DFT results

Crystal, Symmetry, System, Theory, Remark, Result
Cu3GaAl2Se6, C2, "Ga on Al's site, site 2a at 0 0.5 0, in the growth that favours it most", r2SCAN with HSE06 band edges, -, formation energy at the VBM for charge state 0 0.00 eV; formation energy at the VBM for charge state -1 2.92 eV
B-Nb₂O₅, C2/c, "carbon incorporated on the oxygen sublattice (C_O), site (0.11, 0.45, 0.97), multiplicity 8, Wyckoff letter f", HSE06, further charges may be stable, (4+/+) CTL above the VBM 3.23 eV; (4+/+) CTL below the CBM 0.87 eV; (+/2−) CTL above the VBM 3.36 eV; (+/2−) CTL below the CBM 0.74 eV
Mg3CdTe4, P-43m, self-trapped electron, r2SCAN+rVV10, no self-trapped carrier was found, trapping energy E_trap 0.00 eV
MnFeAl₂, Pmmm, "(001) facet, half a plane of Mn termination above Al", r²SCAN, -, sphere-integrated magnetic moment of the topmost manganese atoms 3.87 μB; sphere-integrated magnetic moment of the topmost iron atoms 2.17 μB